1. Pt2Si (space group I4/mmm), (001) surface, outer planes as cut: Pt2/Si/Pt2/Si at depths of 0.0/1.5/3.0/4.5 Å, axes: 4.0 × 4.0 × 6.0 Å: r²SCAN+rVV10//rev-vdW-DF2 (remark: not checked against measurements) γ_surf (at mid-range chemical potentials) 2.30 J/m^2
2. the gas-phase dissociation Ru(allyl)I(CO)2⁻ → Ru(allyl)(CO)2⁻ + I: ωB97M-V//ωB97X-D3(BJ) (remark: not checked against measurements) dissociation energy D_0 2.58 eV
3. product complex for the gas-phase protonolysis reaction Ir(CH2CHCH2)(CO)3 + N2H4 → Ir(NH2NH)(CO)3 + CH3CHCH2, singlet: ωB97X-D3(BJ) separation of the hydrogen and carbon atoms between which the reaction forms a bond 1.10 Å, Mayer bond index of the H-C bond that the reaction creates 0.95
4. gas-phase dissociative electron attachment e⁻ + BH2(NEtMe) → BH2 + NEtMe⁻: r²SCAN-D4//ωB97X-D3(BJ) (remark: not checked against measurements) thermodynamic threshold energy at 0 K 4.77 eV
5. (2×1)-reconstructed Si(100) carrying one H on every dimer atom, etch step (*Si)2SiCl2 + Cl(g) → (*Si)SiCl3 + *Si• (Cl• breaking the Si-Si back bond; once the site has reacted with 1 HCl), 1.18 nm² cell: r²SCAN+rVV10 (remark: the path was followed in a higher electronic state) length of the newly formed Si-Cl bond in the product 2.06 Å
6. a-InGaZnO4 (cooling rate 3 K/ps), Zn atom (bonded to 6 O; to 5 O without the defect; 2.77 Å from the defect) at interstitial H (charge -1; as a hydroxyl; nearest metals Zn at 2.5 Å, Zn at 2.6 Å, Ga at 2.7 Å, Zn at 2.8 Å and Ga at 3.2 Å): HSE06 on r²SCAN geometries (remark: such values missed their lab check; a learned potential made the glass; metals trap two of the electrons, and in HSE06 such forms are almost never as stable as charge +1; includes a lasting rearrangement of the glass) C_Q (e²qQ/h) of ⁶⁷Zn 10.1 MHz
7. reaction Ru(CH3)Cp(CO)* → Ru(CH3)(CO)* + (Cp)* on Ru(0001): optB88-vdW//rev-vdW-DF2 (remark: this method puts whole depositions too far uphill) ΔE_rxn (species adsorbed separately) -0.69 eV
8. wurtzite GaN containing 8.33 at.% yttrium relative to total cations, (0001) film at 0% biaxial strain, one quasi-random Ga44Y4N48 cell, uniform polarization reversal through the layered hexagonal structure: HSE06 on r²SCAN+rVV10 geometries theoretical Eg (at the transition state) 3.08 eV
9. hydroxylated monoclinic HfO2(-111) surface (2.3 terminal OH/nm², 2.3 bridging OH/nm²), surface O atom (bonded to H and 2 Hf; 0.3 Å below the adsorbate-free surface's top heavy atom) beside intact adsorbed O3, coverage 0.76 per nm²: r²SCAN on r²SCAN+rVV10 geometries ground-state q_Bader(O) -1.30 e, Bader charge on O in the core-hole state, including the charge of the hole -0.81 e
10. Ga-doped rutile TiO2 with 2 Ga replacing Ti and 1 O vacancy per 8 formula units, lowest arrangement found, (110) film at -2% biaxial strain, space group Cm, the ideal rutile cell's axes a ≤ b: r²SCAN+rVV10 (remark: this method missed its lab check; for one orientation of the dopants; r2SCAN+rVV10 missed a lab check of how strain shifts anatase's soft mode; undoped rutile TiO2 comes out much too soft) wavenumber of the soft transverse optical phonon polarised along a 63 1/cm, soft TO mode frequency for E ∥ b 63 1/cm, soft-mode frequency along the c axis 301 1/cm, soft-mode fraction of the ionic dielectric tensor component ε_ion,aa 0.60, soft-mode fraction of the ionic dielectric constant along b 0.60, relative contribution of the soft mode to the lattice dielectric constant along c 0.12
11. pristine Mo(110), reaction MoO2Cl2 → MoOCl2* + O* at a full inhibitor layer of butylamine (bound by BuNH2 → C4H10N* + ½ H2; 5.9 per nm²), less one molecule per cell,, 1.54 nm² cell, gas at 10 Pa: transition-state theory on rev-vdW-DF2//r²SCAN+rVV10 (remark: not checked against measurements; from a constrained structure, not a true saddle; other bonds change too; the adsorbed precursor is ionized, so this holds only at about one per cell; the top may be a constrained point on the way into the layer; with estimated vibrations) log10 of the net rate per site in s⁻¹ at 250 °C, for this reaction in the absence of competing ones 3.0, log10 of the net rate per site in s⁻¹ at 400 °C, for this reaction in the absence of competing ones 2.2, log10 of the net rate per site in s⁻¹ at 550 °C, for this reaction in the absence of competing ones 1.8
12. 5-layer stack of WSe2 in AbA BcB CaC BcB AbA stacking, sites lettered from the bottom, anions in capitals: LDA (remark: not checked against measurements) vertical distance between the adjacent surface atomic planes of layers 1 and 2, counted from the bottom 3.078 Å, vertical distance between the adjacent surface atomic planes of layers 2 and 3, counted from the bottom 3.085 Å, vertical distance between the adjacent surface atomic planes of layers 3 and 4, counted from the bottom 3.085 Å, vertical distance between the adjacent surface atomic planes of layers 4 and 5, counted from the bottom 3.078 Å
13. GaN (gallium(III) nitride), nitrogen-site antimony, net spin 1 μB at charge +3 and 2 μB at charge +2: DD-r²SCAN (remark: the spin is unsure) offset ΔQ of the potential energy curve minima for charge states +3 and +2 6.90 amu^½ Å, maximum displacement of any atom between the q = +3 and q = +2 geometries 0.62 Å
14. vacant O site near the boundary between non-crystalline Al2O3 and non-crystalline InGaZn4O7, 0.2 Å into the amorphous Al2O3 from interface 1, total charge 0, reaction: the O vacancy + H2 → 2 H on its cations: HISS (remark: one path at one site in one model; not checked against measurements) initial-state energy relative to the isolated neutral site and gas-phase H2 0.85 eV, energy of the transition state with respect to the neutral site plus free H2 1.34 eV, relative energy of the final state (zero: separated neutral site and H2 gas molecule) -0.29 eV
15. monoclinic ZrO2 (space group P21/c), Bi on Zr's site: HSE06 (remark: spin-orbit coupling matters here, and is left out; the host's gap may be too narrow; this method missed its lab check) (+/-) CTL above the VBM 2.00 eV, (+/-) CTL below the CBM 3.27 eV
16. thermal ALD of PtSi on Si-terminated PtSi(011) (axes b < a < c) from PtF6, then SiH2I2, doses: 10 Pa for 2 s then 100 Pa for 10 s, with 5 s purges: a mean-field microkinetic model on optB88-vdW//rev-vdW-DF2 (worse than guessing on published processes) (remark: this model missed its lab check; saturation is unsure, as dense layers rebuild the surface; no growth of PtSi; that may be false, as this functional puts deposition too far uphill; not yet steady) net Pt GPC at 300 °C 0.00 atoms/nm², net Si GPC at 300 °C 0.00 atoms/nm²
17. gaseous BHCl, name: chlorohydridoboron: ωB97M-V//ωB97X-D3(BJ) (remark: not checked against measurements) vertical IP 8.59 eV, electron affinity at the fixed neutral geometry 0.22 eV, AEA 0.73 eV, anion vertical electron detachment energy (VEDE) 1.31 eV
18. phosphosilicate glass with one P to eight Si (modelled as Si32P4O74), reaction P=O + HF → P(F)-OH of one molecule with one P=O bond, at one 1.45 Å bond picked as typical, with the attacked P bonded to O at 1.45, O at 1.55, O at 1.55 and O at 1.59 Å, and the double bond's O to 1 P: transition-state theory on r²SCAN+rVV10 (remark: not checked against measurements; the glass is a bond-switching model; may be several orders of magnitude too high; no tunnelling or back reaction) log10 of the first-order rate constant in s⁻¹ at 25 °C for a molecule adjacent to the bond -8.7, lg r at 25 °C (reaction frequency r per bond in s⁻¹, gas uptake equilibrated at 1 bar) -8.7
19. NiF2(110), reaction Ni* + 2 F* + CH4(g) → Ni vacancy + NiF(CH3)(g) + HF(g) at a top Ni atom (originally bonded to 5 F), 1.20 nm² cell: HSE06-D3(BJ)//r²SCAN+rVV10 (remark: r2SCAN+rVV10 missed its lab check on which materials etch) overall ΔE per removed atom 6.37 eV
20. gas-phase abstraction from SiH2I2 by OH to form SiHI2 and H2O: PW6B95-D3(BJ)//ωB97X-D3(BJ) ΔH of reaction at 298 K -132.3 kJ mol⁻¹
21. tBuOH adsorbed on bare Cu(111), coverage 1.14 per nm², intact: r²SCAN+rVV10 (remark: this method missed its lab check) E_ads (negative for stable adsorption) -0.74 eV
22. zinc-blende SiGe (space group F-43m), silicon vacancy defect next to germanium-site phosphorus, an ordered alloy, in its lowest form at each charge: HSE06 (remark: it may have changed its form; a charge isn't stable at this strain; not checked against measurements) charge transition level ε(+1/0) relative to the VBM at +2% biaxial strain in the (001) plane, most favorable defect orientation -0.010 eV
23. gaseous NbH4, name: niobium tetrahydride: ωB97M-V without VV10//ωB97X-D3(BJ) (remark: not checked against measurements) isotropic static electronic polarizability 7.69 Å^3
24. reaction Rh(acac)3(g) + 9 HCOOH(g) → Rh(s) + 24 CO(g) + 39/2 H2(g), acac: acetylacetonate: optB88-vdW//rev-vdW-DF2 (remark: this method missed its lab check, putting depositions too far uphill) ΔE_elec of reaction 29.88 eV, reaction free energy at 200 °C with each gas at 1 bar 2.10 eV, reaction free energy at 300 °C with each gas at 1 bar -2.58 eV, reaction free energy at 400 °C with each gas at 1 bar -7.28 eV
25. free-standing (001) slab of polar orthorhombic (Pca21) Hf0.5Zr0.5O2 with 12 cation layers, polar axis c, Hf and Zr in alternate planes, with 1 × (F⁻ added on the positive face and O replaced by F on the negative face) per 26 Å² cell: one-shot HSE06 on r²SCAN+rVV10 orbitals and geometries (remark: not checked against measurements; the k-mesh can miss a band edge) χ (bulk CBM, P⁺ surface) 1.84 eV, Eea relative to the bulk conduction-band edge (negatively polarised face) 2.30 eV
26. sulfur–silver neutral-atom pair in isolation, lowest electronic state found, classical scattering by the repulsive part of the potential, by centre-of-mass energy: scalar-relativistic ωB97M-V (remark: not checked against measurements) momentum-transport cross section for collisions at 100 eV 3.75 Å², momentum-transport cross section for collisions at 300 eV 2.35 Å², momentum-transport cross section for collisions at 1000 eV 1.25 Å², momentum-transport cross section for collisions at 3000 eV 0.605 Å²
27. P replacing Mo at the coincidence heterointerface of the tetragonal polymorph of MoSi2, (110) face, and the Ti-terminated (111) face of TiN, substituting on the most compressed Mo site, one solute atom per 0.71 nm², matched at 4:9 surface cells, rotated by 0.1°, TiN strained by 0.9% and 0.6%: r2SCAN (remark: not checked against measurements; an idealized interface, with no sites tried inside the TiN) segregation energy relative to a substitutional site in bulk MoSi2 (negative = favorable segregation) -0.59 eV
28. amorphous In-Zn oxide (In:Zn = 1:2), O atom (bonded to 2 In and 2 Zn; 2.43 Å from the defect) at an O vacancy (charge +2; the missing O was bonded to 3 In and 2 Zn; nearest metals Zn at 2.2 Å, In at 2.4 Å, In at 2.4 Å, Zn at 2.4 Å and In at 2.6 Å): r2SCAN (remark: such values missed their lab check; a learned potential made the glass) ¹⁷O quadrupolar coupling constant C_Q -1.64 MHz, EFG tensor asymmetry 0.84
29. Si3N4 on Si(001), Si atom (bonded to 4 Si at 2.32 to 2.37 Å; 3.2 Å from the defect's centre; 7.9 Å into the Si from the interface) at interstitial H (charge +1; 8.3 Å into the Si from the interface) in a stack: PBEsol ΔSCF on HSE06 geometries (remark: atoms' shifts narrowly missed their lab check; one small model of the interface; the frozen core made Si's shifts 12% too large in test molecules) Si 2p core-level shift (CLS) referenced to the same atom in the defect-free cell 0.36 eV, Si 2p core-level shift in the initial-state approximation, with respect to the same atom in the absence of the defect 0.36 eV, screening part of the defect-induced Si 2p core-level shift (same atom, with vs. without the defect) 0.00 eV
30. InP (indium(III) phosphide), phosphorus-site gallium, net spin 3 μB at charge +1 and 2 μB at charge 0: HISS + one-dimensional multiphonon theory with HSE06 coupling (remark: the same atoms are lower as another defect; the spin is unsure; such values missed their lab check badly, and real capture can be far faster) σp (direct multiphonon, 300 K, q = 0) 8.4e-16 cm²
31. Re (rhenium) (space group P63/mmc), γ-line for a rigid shift of 1/3[-12-10] on the (10-10) plane, under 3% compressive strain along the plane's normal, counting the work against that constant stress: r2SCAN magnitude of the slip displacement vector 2.759 Å
32. α-cristobalite SiO2(101) with 4.9 single silanols per nm², surface O atom (bonded to H, and to Si of the adsorbate; accepting an H bond from O, donating an H bond to O; 0.8 Å above the adsorbate-free surface's top heavy atom) beside reacted SiCl2 (turned into Cl2HOSi (with OH from the slab, on Si)), coverage 0.61 per nm²: r²SCAN on r²SCAN+rVV10 geometries (remark: other products may be lower) ground-state q_Bader(O) -1.48 e, Bader charge on O in the core-hole state, including the charge of the hole -0.89 e